| Crystal | Symmetry | Functional | Magnetization M [μ_B/atom] |
|---|---|---|---|
| CaPbO3 | Pnma | r²SCAN | 0.00 |